Calculated properties

Rb4CuSi2O7 (space group P-1), (01-1) surface, ending in O over Rb | r2SCAN | tensile surface stress averaged over directions: 0.5 N/m
As2Se2S (space group R-3m), (10-14) facet, As-terminated, with Se beneath | r²SCAN+rVV10 | tensile surface stress averaged over directions: 0.0 N/m
vanadium arsenide V3As2 (space group P4/m), (110) facet, terminated by half a plane of V, with 2 As beneath | r2SCAN | tensile surface stress averaged over directions: -1.2 N/m
Ba(PF6)F (space group P-1), (010) facet, terminated by half a plane of F, with F beneath | r2SCAN | tensile surface stress averaged over directions: 0.2 N/m
praseodymium oxyselenide (space group P-3m1), (0001) facet, O-terminated, with Pr beneath | r2SCAN (remark: 4f levels left out) | tensile surface stress averaged over directions: 3.6 N/m
Sc-Au-Al compound ScAuAl (space group P-62c), (10-10) facet, Sc-terminated, with Sc and 2 Au beneath | r2SCAN | tensile surface stress averaged over directions: 1.7 N/m
BaAgAsS3 (space group C2/m), (11-1) facet, terminated by half a plane of S, with As beneath | r²SCAN+rVV10 | tensile surface stress averaged over directions: 0.2 N/m
TaCoP (space group Pnma), (001) surface, ending in Ta over P | r2SCAN | tensile surface stress averaged over directions: 4.1 N/m
plutonium sesquicarbide (space group I-43d), (100) facet, terminated by half a plane of C, with Pu2C beneath | r2SCAN | tensile surface stress averaged over directions: -0.4 N/m
Mo (space group Im-3m), (100) surface, ending in Mo over Mo | r2SCAN | tensile surface stress averaged over directions: 2.4 N/m
LaIr3B2 (space group P6/mmm), (10-11) surface, ending in half a plane of Ir over B | r2SCAN | tensile surface stress averaged over directions: 0.7 N/m
ZrAl3-type MgPd3, (114) facet, MgPd3-terminated, with MgPd3 beneath | r2SCAN | tensile surface stress averaged over directions: 1.6 N/m
rock-salt tin antimonide (space group Fm-3m), (110) facet, SnSb-terminated, with SnSb beneath | r²SCAN+rVV10 | tensile surface stress averaged over directions: 0.7 N/m
BaAu2SiSe4 (space group I222), (010) facet, terminated by 2 Se, with BaAu2Si beneath | r²SCAN+rVV10 | tensile surface stress averaged over directions: 0.7 N/m
Rb-In-Pb compound Rb5InPb8 (space group R-3m), (10-11) facet, terminated by half a plane of Rb, with Rb and Pb beneath | r2SCAN | tensile surface stress averaged over directions: 0.0 N/m
strontium copper sulfide Sr2Cu2S3 (space group C2/m), (20-1) facet, Cu-terminated, with S beneath | r2SCAN | tensile surface stress averaged over directions: -0.1 N/m